Within GGA-PBEsol, Cd$_{4}$HgSTe$_{4}$ [Imm2] is found to have an energy of mixing from Hg5STe4 and Cd5STe4 in the Imm2 structure of 12.34 meV/atom.